{"compound": "Co3 Fe1 Sc2", "space_group": "P63/mmc", "system": "(10-10) surface, 4.2 Å film", "method": "DFT-PBEsol", "net spin moment [μB/atom]": 0.87}
{"compound": "Mo1 Rb3 Se4", "space_group": "I-43m", "method": "DFT (r2SCAN)", "net spin moment [μB/atom]": 0.12}
{"compound": "Al1 Ni4", "system": "slab model of the (001) surface, about 7 Å thick, with In for the outermost Al", "method": "hybrid DFT (HSE06)", "remark": "doubtful: the cells may be in different spin or electronic states, so their differences needn't come from the stated change", "net spin moment [μB/atom]": 0.59}
{"compound": "RuRhPt2Co2Al6", "space_group": "I4mm", "method": "WC", "net spin moment [μB/atom]": 0.05}
{"compound": "Cu1 Si1 Sm1", "space_group": "P63/mmc", "method": "DFT-PBEsol", "net spin moment [μB/atom]": 1.81}
{"compound": "Cu2 Mn1 S4 Si1", "space_group": "I-42m", "system": "(100) surface, 13.2 Å film", "method": "WC", "net spin moment [μB/atom]": 0.62}
{"compound": "Co1 Fe1 Ti1 V1", "space_group": "F-43m", "system": "(110) surface, 4.1 Å film", "method": "PBEsol+SOC", "remark": "doubtful", "net spin moment [μB/atom]": 0.00}
{"compound": "Mn2 Ni1 O8", "space_group": "P-3", "method": "HISS", "net spin moment [μB/atom]": 0.18}
{"compound": "Br5 Cl1 Cs2 Ir1", "space_group": "I4mm", "method": "DFT-PBEsol", "net spin moment [μB/atom]": 0.11}
{"compound": "RhCoZnSn", "space_group": "F-43m", "method": "DFT (LDA)", "net spin moment [μB/atom]": 0.00}
{"compound": "rock-salt CrN", "space_group": "Fm-3m", "method": "rMS-RPBEl", "remark": "not the ground state", "net spin moment [μB/atom]": 1.45}
{"compound": "Mn3 Pt1 S8", "space_group": "R-3m", "system": "atomically thin sheet, 1 layer", "method": "DFT (r2SCAN)", "net spin moment [μB/atom]": 0.75}
{"compound": "iridium tetrafluoride", "space_group": "Fdd2", "system": "(010) surface, 14.3 Å film", "method": "DFT (r2SCAN)", "net spin moment [μB/atom]": 0.33}
{"compound": "Al4 Ni3 Ti1", "space_group": "I4/mmm", "method": "hybrid DFT (HSE06)", "net spin moment [μB/atom]": 0.25}
{"compound": "Cr1 Ni5", "space_group": "P4/mmm", "system": "(110) surface, 8.6 Å film", "method": "HSE12", "net spin moment [μB/atom]": 1.41}
{"compound": "Ag1 In2 Ni2", "system": "slab model of the (11-20) surface, about 9 Å thick, with Co for the outermost Ag", "method": "BEEF-vdW", "net spin moment [μB/atom]": 0.16}